Computed values

crystal & symmetry & functional & remark & energy relative to the I41/a phase [meV/atom] \\
\hline
PWO & Cmcm & DFT (r2SCAN) & doubtful: two programs disagree under PBEsol & 67.72 \\